crystal & system & functional & remark & result \\
\hline
Sc(Me-amd)3 adsorbed on Al/Sc-terminated Al3Sc(111) precovered with 2.0 Me-amd per nm² & 2.03 nm² cell, Me-amd: N,N'-dimethylacetamidinate & rev-vdW-DF2 & this method missed its lab check on clean surfaces & adsorption energy (negative if bound) -0.78 eV \\
acetic acid adsorbed on GaAs(100)-(2×2), ending in As dimers with one H each & molecularly adsorbed at 0.78 per nm² & r2SCAN+rVV10 & not checked against measurements & adsorption energy (negative if bound) -0.57 eV \\
adsorbed Al(CH₃CH(CH₂)CH₃)3 on the aluminum-terminated (100) surface of RuAl & - & RPBE//rev-vdW-DF2 & the same calculation in rev-vdW-DF2 missed its lab check & adsorption energy (negative if bound) 0.21 eV \\
H₂/monolayer WS₂, freestanding & molecularly adsorbed at 0.72 per nm² & r2SCAN+rVV10 & not checked against measurements & adsorption energy (negative if bound) -0.03 eV \\
Al(acac)I2 adsorbed on Al/Cu-terminated η2-CuAl(001) (axes b < c < a) & acac: acetylacetonate & RPBE//rev-vdW-DF2 & the same calculation in rev-vdW-DF2 missed its lab check; some starts fell apart, so it may be short-lived & adsorption energy (negative if bound) -0.40 eV; formation energy (against Al(s), CH4(g), H2O(g), HI(g) and H2(g)) 2.12 eV \\
N2H4 adsorbed on Ir(111) precovered with 2.9 PF3 per nm² & 1.03 nm² cell & RPBE//rev-vdW-DF2 & the same calculation in rev-vdW-DF2 missed its lab check on clean surfaces & adsorption energy (negative if bound) -0.76 eV; change in adsorption energy from the clean surface (positive if weaker) -0.02 eV \\
clean (111) surface of silver with adsorbed N,N-dimethyltrimethylsilylamine & molecularly adsorbed at 0.87 per nm² & vdW-DF2 & the same calculation in r2SCAN+rVV10 missed its lab check & adsorption energy (negative if bound) -0.57 eV \\
SF₆ on the unpassivated (10-10) face of wurtzite ZnO & molecularly adsorbed at 0.75 per nm² & rev-vdW-DF2//r2SCAN+rVV10 & not checked against measurements & adsorption energy (negative if bound) -0.22 eV \\
NHNH on Rh(100) & - & rev-vdW-DF2 & this method missed its lab check & adsorption energy (negative if bound) -3.13 eV; formation energy (against NH3(g) and H2(g)) 0.12 eV \\
Ti(CH₃)Cl₃* on H-precovered Al-terminated γ-TiAl(110) (8.8 H per nm²) & in-plane cell area 1.37 nm² & rev-vdW-DF2 & this method missed its lab check on clean surfaces & adsorption energy (negative if bound) -2.42 eV; change in adsorption energy from the clean surface (positive if weaker) -0.06 eV \\
NH3 adsorbed on Ru(10-15) precovered with 2.4 Me-amd per nm² & 1.69 nm² cell, Me-amd: N,N'-dimethylacetamidinate & optB88-vdW//rev-vdW-DF2 & the same calculation in rev-vdW-DF2 missed its lab check on clean surfaces & adsorption energy (negative if bound) -0.95 eV \\
Si2H6 adsorbed on fluorinated rutile TiO2(110), with 5.2 terminal F and 5.2 bridging F per nm² & coverage 0.87 per nm², intact & r2SCAN+rVV10 & not checked against measurements; depends on the slab's thickness; the surface is metastable, as it has a lower form; at best metastable, as a reacted form is lower in r2SCAN+rVV10 & adsorption energy (negative if bound) -0.28 eV \\
Mo(CO)₆/m-HfO₂(001) (clean surface) & molecularly adsorbed at 0.95 per nm² & ωB97M-V//r2SCAN+rVV10 & not checked against measurements; the surface is metastable, as it has a lower form; a bond of the surface opens & adsorption energy (negative if bound) -2.15 eV \\
incoming Zn atom adsorbed on Mo(110) with 14.3 Zn per nm² already on the surface & in-plane cell area 1.75 nm² & optB88-vdW//rev-vdW-DF2 & the same calculation in rev-vdW-DF2 missed its lab check on clean surfaces & adsorption energy (negative if bound) -0.69 eV \\
Zr(NMe2)4 adsorbed on fluorinated bixbyite In2O3(111), with 3.4 bridging F per nm² & molecularly adsorbed at 0.56 per nm² & ωB97M-V//r2SCAN+rVV10 & not checked against measurements; a bond of the surface opens & adsorption energy (negative if bound) -3.30 eV \\
AlH3(N(CH3)3) adsorbed on Al-terminated θ-CuAl2(001) precovered with 2.2 Me-amd per nm² & 1.83 nm² cell, Me-amd: N,N'-dimethylacetamidinate & rev-vdW-DF2 & this method missed its lab check on clean surfaces; the layer has a lower arrangement that the search missed & adsorption energy (negative if bound) -1.15 eV \\